When the surface reaction MoI2* + H* ⟶ MoI* + HI* on the Mo(321) slab is calculated with optB88-vdW//rev-vdW-DF2 (remark: this method puts whole depositions too far uphill), the reaction energy at infinite separation of the adsorbed species is 2.52 eV.
We ran ωB97M-V/C-PCM//B3LYP-D4 on H2PO4⁻-promoted hydrolytic scission of the Si–N bond of the Si3N4 model cluster SiF3-N(SiH3)2 in water (3 further explicit waters, etchant at 1 mol/L, associative path) (remark: this method missed its lab check; another path, with a much lower barrier, may be taken instead; ωB97M-V's Si-N barriers are far below those from measured etch rates) and found that its activation free energy at 25 °C (largest rise from the reactants or any earlier minimum, on or off the pathway) is 48.7 kJ/mol and its log10 k (Eyring, per bond, k in s⁻¹, 25 °C, 1 M etchant) is 4.3.
When the 180° domain wall on the (10-10) plane in wurtzite BN (the zigzag inversion boundary IDB*, at -4% biaxial strain across the polar axis) is calculated with r2SCAN+rVV10 (remark: not checked against measurements; small changes of the gap are unreliable), the computed E_gap (of a single domain, on the supercell's k-mesh) is 5.48 eV, the computed E_gap (with the walls, on the supercell's k-mesh) is 5.45 eV, the VBM shift relative to a single domain is -0.01 eV and the conduction-band edge shift relative to a single domain is -0.04 eV.
We ran rev-vdW-DF2 on single-layer ZrS2 stacked on polar single-layer Ga2Se3 with the α-In2Se3 structure (1×1 on 1×1 cells, the polar layer strained to fit, the polar layer's dipole away from ZrS2, which lies on its sixfold side) (remark: not checked against measurements) and found that its interlayer binding energy is 19.22 meV/Å² and its vdW gap d_vdW (atomic plane to atomic plane) is 3.000 Å.
We ran r2SCAN-D4/SMD//B3LYP-D4 on the aqueous oxidation of the Si-Si bond of Si(OSiH3)(SiH3)2-SiH3 (a cluster model of silicon under its native oxide) by HO2⁻ (3 further explicit waters, etchant at 1 mol/L, multistep oxidation) (remark: this method missed its lab check; rough, as its top isn't a saddle) and found that its effective activation Gibbs energy at 25 °C (maximum rise above the lowest preceding minimum, reactants included) is 21.8 kJ/mol and its log10 k (Eyring, per bond, k in s⁻¹, 25 °C, 1 M etchant) is 9.0.
We ran r2SCAN+rVV10//rev-vdW-DF2 on the reaction SiH2CH3* → CH3* + SiH2* on Si-terminated PtSi(011) (axes b < a < c) (remark: the same calculation in rev-vdW-DF2 missed its lab check) and found that its Ea from the adsorbed reactant is 1.20 eV.
When zinc blende AlN co-doped with 12.5% Ca and 12.5% Hf on the cation sites (stress-free, one quasi-random Al36Ca6Hf6N48 cell) is calculated with r2SCAN+rVV10, the volume/cation is 23.40 Å³.
We ran r2SCAN+rVV10 on atomic O adsorbed on chlorinated rutile TiO2(110), with 2.6 terminal Cl and 2.6 bridging Cl per nm² (coverage 0.87 per nm²) (remark: a bond of the surface opens) and found that its energy cost of deforming the surface to its adsorbed geometry is 5.44 eV, its interaction energy of the deformed adsorbate and surface is -8.46 eV, its non-local dispersion part of the adsorption energy is -0.01 eV, its change in vibrational zero-point energy (ZPE) due to adsorption is 0.09 eV and its highest harmonic wavenumber of the adsorbate is 716 cm^-1.
When a regular Si-N bond near the interface of Si3N4 on Si(001) (0.5 Å into the Si from interface 1, total charge 0, reaction: Si-N + H2O → Si-OH + H-N) is calculated with RPBE (remark: one path at one site in one model; not checked against measurements), the reverse energy barrier is 0.51 eV.
When La on Hf's site next to a vacancy of O in monoclinic HfO2 in P21/c (on the O site with 3 Hf neighbours at a mean 2.08 Å, net spin 0 μB at charge -1 and 1 μB at charge -2) is calculated with HISS (remark: such barriers missed their lab check, and real ones can be far lower), the classical barrier for electron capture at charge state -1 (configuration-coordinate diagram) is 0.08 eV and the non-radiative electron-capture barrier by Marcus theory, starting from charge state -1 is 0.08 eV.
When w-AlN:In with In at 8.33% of cation sites ((0001) film at +1% biaxial strain, one quasi-random Al44In4N48 cell, uniform polarization reversal through the layered hexagonal structure) is calculated with r2SCAN+rVV10, the average volume per cation in the transition-state structure is 19.42 Å³, the axial ratio c/a of the saddle-point configuration is 1.408 and the computed E_gap (at the transition state) is 3.43 eV.
We ran LAK on TiCu2P in No. 141 (r2SCAN structure) and found that its vF (Fermi-surface average) is 3.53 ×10⁵ m/s.